1. tetragonal Co2MgTa (P4/mmm), -0.8% biaxial strain parallel to (001): r2SCAN+rVV10 magnetic moment 0.32 Bohr magnetons per atom
2. tetragonal Ag2HfLiNaS4 (P-42m): GW (G0W0@r2SCAN) theoretical bandgap 3.02 eV
3. orthorhombic CuSn4 (Ccce), [010] axis strained uniaxially by -1%: DFT-PBEsol (remark: without LO-TO splitting) maximum zone-center phonon frequency (no LO-TO splitting) 161 cm^-1
4. CdCuVO4 (Cm): mTASK magnetic moment 0.20 Bohr magnetons per atom
5. hexagonal Al3Au2Sr (P6/mmm): DFT-PBEsol elastic stiffness c33 198.8 GPa, elastic stiffness c44 49.78 GPa, Poisson's ratio (Hill) 0.275, speed of sound (longitudinal, polycrystalline) 4.385 km s⁻¹, polycrystalline shear wave velocity 2.444 km s⁻¹, Debye temperature Θ_D from the average sound velocity 300.4 K
6. rhombohedral Al3AsGa2N4 (R3m): DFT (r2SCAN) (remark: without LO-TO splitting) maximum zone-center phonon frequency (no LO-TO splitting) 820 cm^-1
7. hexagonal FrLuO2 (P63/mmc): DFT (LDA) CBM effective mass 0.37 mₑ
8. InN (indium(III) nitride): DFT (r2SCAN) B_0 140 GPa [measured: bulk modulus 140 GPa (wurtzite, X-ray)]